{"formula": "CuZnMo₂O₈", "sg": "P1, #1", "xc": "HSE06", "computed direct gap Eg^dir [eV]": 3.67}
{"formula": "TaCu2Zn3", "sg": "P4/mmm", "xc": "r²SCAN", "L* value": 76, "CIE a*": 1, "CIELAB b*": 4, "colour coordinate C* (CIELAB)": 4}
{"formula": "Ca3Au8Al3", "sg": "C2/m", "xc": "r²SCAN", "cell volume per atom [Å³/atom]": 20}
{"formula": "Zr₂Ni₄ZnAl", "sg": "P3̄m1, #164", "xc": "r²SCAN", "4d-projected electron count per Zr site in the occupied bands": 3.2, "centre of gravity of the occupied Zr 4d states with respect to the Fermi energy [eV]": -2.46, "3d-projected electron count per Ni site in the occupied bands": 8.9, "centre of gravity of the occupied Ni 3d states with respect to the Fermi energy [eV]": -2.10, "3d-projected electron count per Zn site in the occupied bands": 9.9, "centre of gravity of the occupied Zn 3d states with respect to the Fermi energy [eV]": -7.30}
{"formula": "AgMgCo₂F₈", "sg": "Amm2, #38", "xc": "r²SCAN+U", "4d-projected electron count per Ag site in the occupied bands": 9.4, "mean energy of the filled silver 4d states measured from the valence band edge [eV]": -2.36, "3d-projected electron count per Co site in the occupied bands": 7.1, "mean energy of the filled cobalt 3d states measured from the valence band edge [eV]": -2.53, "2p-projected electron count per F site in the occupied bands": 5.7, "mean energy of the filled fluorine 2p states measured from the valence band edge [eV]": -3.86}
{"formula": "ZrNb5C5", "sg": "C2/m", "xc": "r²SCAN", "imaginary part of the interband dielectric function at 0.5 eV": 57, "imaginary part of the interband dielectric function at 0.75 eV": 40, "imaginary part of the interband dielectric function at 1 eV": 31, "imaginary part of the interband dielectric function at 1.25 eV": 27, "imaginary part of the interband dielectric function at 1.5 eV": 22, "imaginary part of the interband dielectric function at 2 eV": 22}
{"formula": "CaAgBiSe₃", "sg": "P2₁/m, #11", "xc": "r²SCAN shifted to the HSE06 gap + spin-orbit coupling", "index of refraction at 589 nm along a principal axis tilted 27° from a": 3.90, "refractive index along the b axis at 589 nm": 3.99, "refractive index at 589 nm at 15° to the c axis": 4.38}
{"formula": "Rb₃Au₃Bi₂", "sg": "R3̄m, #166", "xc": "r²SCAN+rVV10 shifted to the HSE06 gap", "computed E_onset − Eg [eV]": 0.33, "photon energy at which the direct absorption coefficient reaches 10 μm⁻¹ [eV]": 1.93, "direct-transition absorption coefficient α(589 nm) [per μm]": 31, "ideal PCE at 0.5 μm absorber thickness (direct transitions only) [%]": 22.3}